Calculated properties

- hafnium lanthanum zirconium oxynitride glass (La/(Hf+La+Zr) = 0.38, Zr/(Hf+La+Zr) = 0.09, N/(N+O) = 0.36): r2SCAN+rVV10 (remark: a learned potential made the glass) mass density 7.92 g cm⁻³
- Si0.19Sb0.43Te0.1Se0.28 glass: r2SCAN+rVV10 (remark: a learned potential made the glass) mass density 4.927 g cm⁻³, Young's modulus of elasticity 25.009 GPa, mean coordination number 2.867, bond length averaged over all bonds 2.633 Å, formation energy E_f -0.070 eV atom⁻¹
- Ge0.42Se0.3S0.28 glass: r2SCAN+rVV10 (remark: a learned potential made the glass) mass density 3.944 g cm⁻³, Young's modulus of elasticity 25.822 GPa, mean coordination number 2.813, bond length averaged over all bonds 2.356 Å, formation energy E_f -0.200 eV atom⁻¹
- Hf0.54Si0.46O2 glass: r2SCAN+rVV10 (remark: a learned potential made the glass) mass density 5.881 g cm⁻³, Young's modulus of elasticity 97.532 GPa, average cation coordination 5.110, bond length averaged over all bonds 1.927 Å, formation energy E_f -3.324 eV atom⁻¹
- Ge0.32Te0.6Se0.08 glass: r2SCAN+rVV10 (remark: a learned potential made the glass) mass density 5.31 g cm⁻³
- silicon magnesium oxynitride glass (Mg/(Si+Mg) = 0.44, N/(N+O) = 0.21): r2SCAN+rVV10 (remark: a learned potential made the glass) mass density 2.827 g cm⁻³, Young's modulus of elasticity 120.681 GPa, average cation coordination 4.322, bond length averaged over all bonds 1.854 Å, formation energy E_f -2.573 eV atom⁻¹
- Ge0.5Zn0.4Al0.1O1.55 glass: r2SCAN+rVV10 (remark: a learned potential made the glass) mass density 4.756 g cm⁻³, Young's modulus of elasticity 87.867 GPa, average cation coordination 4.492, bond length averaged over all bonds 1.878 Å, formation energy E_f -1.842 eV atom⁻¹
- amorphous Fe78P12B10: DFT-r2SCAN (remark: a learned potential made the glass) mass density 7.16 g cm⁻³